First-principles data

Cl-Ge(100)(2×1) with one Ge-Cl bond on each dimer atom, one impact of a neutral 25 eV Ar atom, incident along the normal, aimed at a point 0.1 Å from the highest atom, which is Cl, on a line that passes 0.10 Å from Cl 2.0 Å above the top and 0.69 Å from Ge at the top, slab at 0 K | r2SCAN molecular dynamics (remark: not checked against measurements; one trajectory, not a mean) | kinetic energy of the scattered Ar: 0.87 eV | final-to-initial energy ratio of scattered Ar: 3.5 % | polar emission angle of reflected argon, measured from the target normal: 28 ° | angle between the incoming and outgoing velocity vectors of the reflected argon: 152 °
bare (100)-oriented TiN surface, one impact of a neutral 50 eV Ar atom, incident along the normal, aimed at a point 0.1 Å from the highest atom, which is N, on a line that passes 0.10 Å from N at the top and 0.10 Å from Ti 2.2 Å below the top, slab at 0 K | r2SCAN molecular dynamics (remark: not checked against measurements; one trajectory, not a mean) | kinetic energy of the scattered Ar: 6.21 eV | final-to-initial energy ratio of scattered Ar: 12.4 % | polar emission angle of reflected argon, measured from the target normal: 14 ° | angle between the incoming and outgoing velocity vectors of the reflected argon: 166 °